Compound & System & Functional & Remark & Result \\
\hline
the aqueous cleavage of the Si-Si bond of SiH(SiH3)2-SiH3 (a cluster model of silicon) by HF & 2 further explicit waters, etchant at 1 mol/L, an alternative to the lowest path found, associative path & ωB97M-V/SMD//B3LYP-D4 & this method missed its lab check & maximum Gibbs energy rise from the reactants or any minimum to a later transition state at 25 °C 135.6 kJ mol⁻¹ \\
reaction AlH3(N(CH3)3)* → AlH2(N(CH3)3)* + H* on Al-terminated Al3Ti(110) precovered with 3.6 N(CH3)2 per nm² & 1.4 nm² cell & harmonic transition-state theory on optB88-vdW//rev-vdW-DF2 & the same calculation in rev-vdW-DF2 missed its lab check on clean surfaces' barriers; the layer rearranges into a higher form than its reference, and a lower one may exist; any barrier to entering the layer is left out; may be too fast, as any rise to the separated fragments isn't counted & log10 of the reactive sticking probability at 300 °C, assuming no blocking by the layer -3.2 \\
BAs (F-43m) with Cd on 1.56% of the B sites (5.7×10²⁰ cm⁻³) & periodic array of neutral dopants, at the undoped r2SCAN lattice, no spin-orbit coupling & TASK on r2SCAN geometries & not checked against measurements; its carriers are neither clearly free nor bound; the valence band edge is ill-defined & energy shift upon doping of the lowest component of the split valence band maximum -0.525 eV; weight of the lowest split VBM level in the spectral function 28 %; energy shift upon doping of the second-lowest component of the split valence band maximum 0.271 eV; spectral weight carried by the second-lowest component of the split valence band maximum 69 % \\
bare WC(0001), ending in W & ordered monolayer of the amine C4H11N (R-NH2 → RNH2*, R = butyl), 5.47 molecules per nm², 2 per cell & BEEF-vdW on rev-vdW-DF2 geometries & not checked against measurements & reaction energy per molecule relative to the uncoated surface and gas-phase molecules (negative = favorable) -0.89 eV; WF of the uncoated surface 5.10 eV \\
zinc-blende Si0.5Ge0.5 & Pd(Si), an ordered alloy, charge -1, spin 1/2, about C1 symmetry, nucleus: Si with 4 Ge at 2.40 to 2.41 Å, 3.79 Å from the atom with the most spin & HSE & not the lowest state that a search found; the ground state is unsure; sensitive to the k-mesh; rough, as it's sensitive to the k-mesh; the isotropic part lacks core polarization & smallest-magnitude principal value of the ²⁹Si hyperfine tensor -31.8 MHz; intermediate-magnitude principal value of the ²⁹Si hyperfine tensor -33.9 MHz; ²⁹Si principal hyperfine coupling constant of largest magnitude -45.9 MHz \\
amorphous indium-gallium oxide (1:1 In:Ga) & O atom (bonded to 2 In and 1 Ga; 2.90 Å from the defect) at an O vacancy holding one H (charge -1; as H on metal; the missing O was bonded to 3 In and 1 Ga; nearest metals Ga at 1.7 Å, In at 2.0 Å, In at 2.4 Å, In at 2.7 Å and In at 2.9 Å) & HSE06 on r2SCAN geometries & such values missed their lab check; a learned potential made the glass; the structure isn't a minimum in HSE06; it may ionize in a larger cell; metals trap two of the electrons, and in HSE06 such forms are almost never as stable as charge +1 & electric quadrupole coupling constant C_Q of the O-17 nucleus 5.17 MHz \\
clean wurtzite ZnO(10-10) & surface Zn atom (bonded to 3 O, and to 2 O of the adsorbate; level with the adsorbate-free surface's top heavy atom) beside reacted acetylacetone (enol) (split into C5H7O2 (on Zn) and H (on O)), coverage 0.75 per nm² & HSE06 ΔSCF on r2SCAN+rVV10 geometries & its calibration, in a metal, may not carry over; other products may be lower & binding energy Eb of the zinc 2p3/2 level with respect to the vacuum level of the surface without adsorbates (calibrated to one measured line) 1026.54 eV \\
hexagonal gallium(III) nitride & Li(Ga)-Sc(Ga) pair, charge -2, Cs symmetry, local vibrational mode: the 5th highest of 9, mostly of atoms other than the defect's Li, in a phonon gap & r²SCAN & its lab check passed, but had no case like this & Δω_harm (⁷Li → ⁶Li at the defect) 0.2 cm-1; harmonic wavenumber shift Δν for ¹⁵N-for-¹⁴N substitution at one nitrogen atom 2.03 Å from the defect's lithium -5.9 cm-1 \\